According to HSE06 on r2SCAN+rVV10 geometries, monolayer GaSe-type AlSe on a polar monolayer of CuInP2Se6 (√3×√3 on 1×1 cells, rotated by 30°, the polar layer strained to fit, as the polar layer's dipole switches from away from GaSe-type AlSe to toward it) (remark: not checked against measurements) has a change in the valence band offset (GaSe-type AlSe's edge minus the polar layer's) of -0.316 eV, a change in the conduction band offset (GaSe-type AlSe's edge minus the polar layer's) of -0.486 eV and a change in the mean electrostatic potential at GaSe-type AlSe's atoms relative to the polar layer's of 0.339 V.